With SCAN, we obtain for Pt5Sc (P6/mmm, No. 191) (remark: doubtful: it includes the strain energy of another functional's geometry) a formation energy of -0.62 eV/atom.
With r2SCAN, we obtain for Ga5CuFeBa (C2/m, No. 12) (remark: doubtful: it includes the strain energy of another functional's geometry) a formation energy of -0.23 eV/atom.
Calculations on HgRh3La2 (R-3m, No. 166) with LDA (remark: doubtful: it includes the strain energy of another functional's geometry) yield a formation energy of -0.56 eV/atom.
Calculations on Ru2CeP2 (I4/mmm, No. 139) with SevenNet-l3i5 (machine-learned potential) yield a formation energy of -1.04 eV/atom.
Calculations on CaIrO3 (Cmcm) with rMS-RPBEl (remark: doubtful: it includes the strain energy of another functional's geometry) yield a formation energy of -1.45 eV/atom.
Calculations on Nb2MoSe4Te2 (P3m1) with rVV10 yield a formation energy of -0.58 eV/atom.
With vdW-DF-cx, we obtain for a sheet of WMo2Se3Te3 (Cm) (1 layer) (remark: doubtful: it includes the strain energy of another functional's geometry) a formation energy of -0.25 eV/atom.
Calculations on Be2ZnCdSTe3 (C2) with r2SCAN yield a formation energy of -0.55 eV/atom.
With N12, we obtain for Ni2La2Ca (Cmmm, No. 65) a formation energy of -0.25 eV/atom.
Calculations on Ni2PdSi2 (P4/mbm, No. 127) with LDA (remark: doubtful: it includes the strain energy of another functional's geometry) yield a formation energy of -0.60 eV/atom.
With SevenNet-l3i5 (machine-learned potential), we obtain for Fe9S8 (Fm-3m, No. 225) a formation energy of -0.39 eV/atom.
Calculations on Cu4Ni (I4/m, No. 87) with PBEsol yield a formation energy of 0.01 eV/atom.